Computed values

Formula & Method & Remark & Result \\
\hline
Ge0.875Sn0.125/Zn0.8125Cd0.1875Se on ZnSe0.8125Te0.1875(110) & HSE06 + SOC & this method failed a lab check: barrier for electrons & conduction band discontinuity ΔE$_c$ (positive if higher in Zn$_{0.8125}$Cd$_{0.1875}$Se) 0.090 eV \\
Al0.6875Ga0.3125N/In0.0625Al0.9375N on AlN(0001) & HSE06 + SOC & - & conduction band discontinuity ΔE$_c$ (positive if higher in In$_{0.0625}$Al$_{0.9375}$N) 0.091 eV; calculated bandgap of Al$_{0.6875}$Ga$_{0.3125}$N 4.797 eV; calculated bandgap of In$_{0.0625}$Al$_{0.9375}$N 4.974 eV \\